DFT results

Within DFT (PBEsol), SrNiGe₂ (space group R3̄m, #166) is found to have a D(E) averaged from about 0.2 eV below to about 0.2 eV above E_F of 0.333 states/eV per atom and a Fermi-surface average of v_F of 6.640 10⁵ m/s. Within DFT (r2SCAN), CsCl-type CaPd(110) surface (9.8 Å film) is found to have a D(E) averaged from about 0.2 eV below to about 0.2 eV above E_F of 0.392 states/eV per atom.